compound; space group; theory; volume [Å³ per atom]
Cd2STe; I-42d, No. 122; LDA; 27.7
Mg2Pb4Se5Te; P3m1; r²SCAN+SOC; 35.1